DFT results

LiNdTi2O6 (100) surface in Pmc2_1, top layer half a layer of LiO, then O by r2SCAN meta-GGA -> specific surface energy 1.2 J/m2
HfCo3B2 (10-11) surface in P6/mmm, top layer half a layer of Co, then B by r2SCAN meta-GGA -> specific surface energy 3.1 J/m2